First-principles data

Mg6S5Se [P3m1], As substituting for Se, 1 in 4 / HSE06 / calculated E_LUMO − E_HOMO 0.000 eV
CsFeS₂ [Imm2], sulfur-site phosphorus (6-fold site), 1 out of 16 / B3LYP / calculated E_LUMO − E_HOMO 1.074 eV / total spin moment m_s of the cell 1 μB / largest single-site spin moment (m_max) 3.436 μB
Ta₂O₅ (tantalum pentoxide) [Cmmm], oxygen-site nitrogen (site 3 of 3), doped with 20% nitrogen and biaxially strained by +0.8% in the (001) plane / r2SCAN / calculated E_LUMO − E_HOMO 0.620 eV
CuPt-ordered GaInAs₂, neutral interstitial indium, 28-atom supercell / PBE+D3 / calculated E_LUMO − E_HOMO 0.000 eV
Si₂GeSn [P4̄m2], neutral antisite silicon on the tin sublattice, 32-atom supercell / PBEsol / calculated E_LUMO − E_HOMO 0.145 eV
orthorhombic SiS2 [Ibam], As substituting for S, 1 in 24 / HSE06@PBE / calculated E_LUMO − E_HOMO 1.690 eV / total spin moment m_s of the cell 1 μB / largest single-site spin moment (m_max) 0.279 μB
Ba₂SrTi₃O₉ [Amm2], oxygen-site nitrogen (site 3 of 5), with 5.56% nitrogen / HSE06 / calculated E_LUMO − E_HOMO 2.147 eV / total spin moment m_s of the cell 1 μB / largest single-site spin moment (m_max) 0.552 μB
InGaAl₂Se₆ [R3], neutral hydrogen interstitial defect, 30-atom supercell / rev-vdW-DF2 / calculated E_LUMO − E_HOMO 0.000 eV
BaCaTi2O6 [Amm2], Cs substituting for Ba, 1 in 4 / HSE06 / calculated E_LUMO − E_HOMO 0.000 eV
chalcopyrite silver indium selenide [I4̄2d], silver-site magnesium, 1 out of 8 / PBE / calculated E_LUMO − E_HOMO 0.000 eV
RuNiGeSi [P2₁], neutral antisite silicon on the ruthenium sublattice, 32-atom supercell / PBEsol / calculated E_LUMO − E_HOMO 0.000 eV
CuAu-ordered InGaSb₂, gallium-site ruthenium, 1 out of 8 / HSE06 / calculated E_LUMO − E_HOMO 0.000 eV / total spin moment m_s of the cell 0.998 μB / largest single-site spin moment (m_max) 0.045 μB
PbSnTe₂ [P4/mmm], tellurium-site bismuth (next to 2 Pb and 4 Sn), 1 out of 16 / PBEsol / calculated E_LUMO − E_HOMO 0.000 eV
InGa₅As₆ [P31m] / LDA / calculated E_LUMO − E_HOMO 0.095 eV
TiSn₂Se₆ [P3̄m1], tin-site antimony, 1 out of 8 / PBE+D3(BJ) (remark: doubtful: the moment doesn't fit the electron count, so bands are partly filled on this k-mesh) / calculated E_LUMO − E_HOMO 0.000 eV
Ta2NbVC2 [P3m1] / PBEsol / calculated E_LUMO − E_HOMO 0.000 eV
In₂Ga₂Al₃Sb₇ [Cm], neutral antisite gallium on the indium sublattice (site 1 of 2), 42-atom supercell / PBEsol (remark: doubtful: it relaxed to a cell whose proportions differ from the given one's by over 8%) / calculated E_LUMO − E_HOMO 0.070 eV
InAl₃N₄ [P3m1], neutral nitrogen-site vacancy (site 2 of 4), 32-atom supercell / HSE06 / calculated E_LUMO − E_HOMO 0.000 eV
MnHfO3 [R3c], neutral Cu interstitial, 40-atom cell / HSE03 / calculated E_LUMO − E_HOMO 1.145 eV / total spin moment m_s of the cell 1 μB / largest single-site spin moment (m_max) 4.013 μB
PbSnSSe [Pmm2], selenium-site antimony, 1 out of 8 / PBE / calculated E_LUMO − E_HOMO 0.000 eV
Al₃NP₂ [P3m1], nitrogen-site oxygen, 1 out of 4 / PBE / calculated E_LUMO − E_HOMO 0.000 eV
Ge₃Si [Pmn2₁], silicon-site boron, 1 out of 8 / PBE+D3(BJ) / calculated E_LUMO − E_HOMO 0.000 eV
WMoS₂Se₂ [P6̄m2], neutral antisite molybdenum on the selenium sublattice, 24-atom supercell / LDA / calculated E_LUMO − E_HOMO 0.000 eV
HfSSe [P3m1], selenium-site phosphorus (site 1 of 3), 1 out of 12 / LDA / calculated E_LUMO − E_HOMO 0.000 eV